Calculated properties

NiSeO3 (Pnma, no. 62), -4.5% biaxial strain in the (001) plane by HSE06 hybrid DFT (remark: not the ground state) → longest distance from O to its first shell of neighbours 1.721 Å, strain normal to the (001) plane 3.512 %
Au2MoNb2 (I4/mmm, no. 139) by HSE06 hybrid DFT → volume 17.0 Å³ per atom